Computed values

orthorhombic TlPbSCl in Cmcm was studied in r2SCAN+rVV10 (remark: without LO-TO splitting), where its highest zone-center phonon frequency equals 210 cm⁻¹.